{"compound": "Co5 Fe7 Ni1 Pt1", "space_group": "P4mm, No. 99", "system": "external pressure of 10 GPa", "method": "OFR2", "electronic density of states near the Fermi level (within about 0.4 eV) [states/eV per atom]": 0.809, "spin polarisation near the Fermi level [%]": -64.61, "maximum site-projected spin moment [Bohr magnetons]": 2.896}
{"compound": "Sc2Ti3N4", "space_group": "P-3m1", "method": "vdW-DF3-opt1", "formation enthalpy [eV/atom]": -1.92}
{"compound": "Au1 Cu1 Pd4 Sn4", "space_group": "Pm, No. 6", "method": "MS-B86bl", "remark": "doubtful: it includes the strain energy of another functional's geometry", "formation enthalpy [eV/atom]": -0.41}
{"compound": "As2 Ca2 Sr1", "space_group": "P3̄m1, No. 164", "method": "DFT (r2SCAN)", "orientationally averaged effective hole mass (harmonic average) [m0]": 0.613, "Voigt–Reuss–Hill shear modulus [GPa]": 23.24, "isotropic Young's modulus in the Voigt–Reuss–Hill (VRH) scheme [GPa]": 58.43, "stiffness matrix element C11 [GPa]": 74.17, "stiffness matrix element C12 [GPa]": 32.23}